## CaLaMgTaO6 in No. 4
r²SCAN+rVV10 results
net magnetic moment: 0.00 μB/atom

## γ′-TaCo3
r²SCAN results
net magnetic moment: 0.46 μB/atom

## ScNb2B6 in No. 191
r²SCAN+rVV10 results
net magnetic moment: 0.00 μB/atom

## CaGe3Se4 in No. 6
r²SCAN+rVV10 results
net magnetic moment: 0.00 μB/atom